When the (110) surface of Au2Sc (space group I4/mmm) (sites: 1) is calculated with RPA, on RPBE's structures, the ΔE_H* (RPA) is -0.14 eV.

When Y2SnSe (space group Cmcm) is calculated with r²SCAN, the mean atomic volume is 26 Å^3/atom.

We ran HSE on Mg3UN4 (space group P2/c) and found that its computed bandgap energy is 2.8 eV.

When the (110) surface of AlFeTb (space group Amm2) is calculated with r²SCAN, the surface energy is 1.4 J/m2.

When the (010) surface of Y2Ra2O5 (space group Pbam) is calculated with r²SCAN, the ionization potential (IP) is 4.1 eV.

When Pd3Bi (space group Pmma) is calculated with r2SCAN+rVV10, the modulus of rigidity is 33 GPa and the Young's modulus of elasticity is 92 GPa.

Experimentally, C (diamond, Fd-3m) has an electron affinity of 0.37 eV (bare surface, without hydrogen). Experimentally, C70 (fullerite) has an ionisation energy of 6.4 eV (UPS). We ran r2SCAN+rVV10 on the (101) surface of C (space group Immm) and found that its EA (semi-local DFT) is 4.47 eV and its semilocal IP is 5.40 eV.

When Hf3ScSi4 (space group Pm) is calculated with r²SCAN, the computed bandgap energy is 0.0 eV.

We ran r²SCAN on HoTaN2 (space group P63/mmc) (remark: 4f moments left out) and found that its net magnetic moment μ is 0.0 μB per atom.

We ran HSE on InCd2AgS4 (space group Pmn21) and found that its mean atomic volume is 25 Å^3/atom.

We ran r²SCAN on the (0001) surface of Pt4PrB (space group P6/mmm) and found that its surface energy is 1.6 J/m2.

We ran a search for hops corrected in HSE06 (with a learned potential, which alone relaxed some or all structures) on IrSc3O6 (space group R-3) and found that its lowest barrier to long-range interstitial Cu migration with the HSE06 hybrid functional is 0.976 eV.

We ran HSE on elpasolite Cs2NaYF6 (space group Fm-3m) and found that its computed bandgap energy is 9.3 eV.

We ran r²SCAN on SmCuSb2 (space group P4/nmm) and found that its mean atomic volume is 24 Å^3/atom.

When Ni2HTeO6 (space group P1) is calculated with r²SCAN, the mean atomic volume is 11 Å^3/atom.

We ran r²SCAN on Pt16Y15YbP16 (space group Fmm2) and found that its mean atomic volume is 19 Å^3/atom.

We ran r2SCAN+rVV10 on GaNaP (space group C2/m) and found that its modulus of rigidity is 21 GPa and its Young's modulus of elasticity is 55 GPa.

We ran r2SCANh on Cu15AgSi8Se16S8 (space group P1) and found that its ΔHf is -0.4 eV/atom.

We ran r2SCAN+rVV10 on ZnY4Te3 (space group Cmcm) and found that its crystallographic density Dx is 6.05 g/cm³, its energy above the convex hull of competing phases is 41 meV atom⁻¹, its cohesive energy (E_coh) is 4.59 eV/atom and its density of states at the Fermi energy is 0.50 per eV per atom.

When Pb2K2Ge2O7 (space group P-3) is calculated with r2SCAN+rVV10, the modulus of rigidity is 26 GPa and the Young's modulus of elasticity is 66 GPa.

We ran r2SCAN+rVV10 on the (001) surface of In5P3Te3 (space group Cm) and found that its surface energy is 0.6 J/m2.

We ran r2SCAN, over all directions on Ge3TeSe2 (space group P3m1) and found that its conduction-band effective mass is 0.21 m_e.

We ran r²SCAN on the (011) surface of Ni4Hf3Ge4 (space group Immm) (remark: on (011), N next to Hf, H to Hf and Ni) and found that its DFT-r2SCAN reaction barrier for NH3 dissociation from the adsorbed molecular precursor is 1.07 eV, its DFT-r2SCAN transition-state energy for bond cleavage in NH3 is -0.385 eV and its EFS(NH3 dissociation, adjacent fragments, r²SCAN) is -0.85 eV.

When In4PtSr (space group Cmcm) (temperature: 800) is calculated with PET-MAD, by classical dynamics at 300 K, the coefficient of linear thermal expansion (CLTE) at 300 K from MD simulations using a universal machine-learning potential is 19.3 ×10⁻⁶ K⁻¹.